Computed values

HSE06 gives a substitutional yttrium dopant (YC) in diamond (C) (global-minimum configuration found for each charge state) an Ω_rel at q = 0 of 16.8 Å³, a lowest (most negative or least positive) strain derivative of the formation energy among defect orientations, (001) biaxial tension, q = 0 of -885 meV/%, a max. slope of formation energy vs. (001) biaxial tensile strain across orientational variants of the defect, charge 0 of -858 meV/%, a lowest slope of formation energy vs. tensile strain among defect orientations, uniaxial stress along [110], charge 0 of -596 meV/% and a dE_f/dε for uniaxial stress ∥ [110] (ε > 0 in tension, q = 0, max. over orientations) of -280 meV/%. DD-r2SCAN predicts that N on O's site in beta-Ga2O3 [C2/m] (in its lowest form at each charge) (remark: not checked against measurements) has an Ω_rel at q = 0 of 2.2 Å³. r²SCAN gives a substitutional copper dopant (CuMo) in Mo [Im3̄m] a point-defect relaxation volume from a 216-site supercell calculation of -3.3 Å³, a separation between the defect atom and its nearest Mo neighbour of 2.75 Å and a Bader charge of the Cu defect atom of -0.35 e. RPBE gives the vacancy (VAg) in fcc Ag (ground-state configuration along the migration path) (remark: the same calculation in PBEsol missed its lab check) a relaxation volume of -4.8 Å³. HSE06 predicts that interstitial hydrogen (Hᵢ) in monoclinic ZrO₂ [P2₁/c] (ground-state configuration along the migration path) (remark: a rival form or path lies close; not checked against measurements) has a relaxation volume in charge state +1 with the Fermi level at the valence band maximum of 0.9 Å³ and a relaxation volume ΔV_rel of the +1 charge state, Fermi energy at the conduction band edge of 0.3 Å³. HSE06 predicts that a phosphorus-for-aluminum substitution (PAl) in w-AlN (global-minimum configuration found for each charge state) (remark: not checked against measurements) has a relaxation volume in charge state -2 with the Fermi level at the valence band maximum of 11.4 Å³, a relaxation volume ΔV_rel of the -2 charge state, Fermi energy at the conduction band edge of -2.6 Å³, a dΔE_f/dε for (001) in-plane biaxial strain (positive in tension), q = -2, ε_F = 0 at the VBM of -310 meV/%, a strain derivative of the defect formation energy for uniaxial stress along [100] (tensile strain positive), charge state -2, E_F at the VBM, minimum over defect orientations of -144 meV/% and a maximum strain derivative of the defect formation energy over orientations, uniaxial tension along [100], charge state -2, Fermi level at the VBM of -43 meV/%. r²SCAN predicts that interstitial carbon (Cᵢ) in Ta [Im3̄m] (ground-state configuration along the migration path) (remark: the same calculation in PBEsol missed its lab check) has a relaxation volume of 8.0 Å³. HSE06 predicts that interstitial ruthenium (Ruᵢ) in 4H-SiC (ground-state configuration along the migration path) (remark: a rival form or path lies close; not checked against measurements) has an Ω_rel at q = 0 of 18.6 Å³.